Crystal & Symmetry & System & expt. & Method & Result \\
\hline
ordered Mg$_{0.5}$Zn$_{0.5}$S & P3m1, #156 & uniaxially strained by +3% along [1-100], zero transverse strain & - & vdW-DF-cx & energy relative to the unstrained cell 5.627 meV/atom; uniaxial stress, positive in tension 2.716 GPa \\
TaNb & Cmme & on the lattice of TaW & unstrained Nb0.5Ta0.5 (alloy, Im-3m): resistivity = 16.66 μΩ cm (300 K, drawn wire) & GGA-PBEsol & phonon-limited resistivity at 300 K 14.6 μΩ cm \\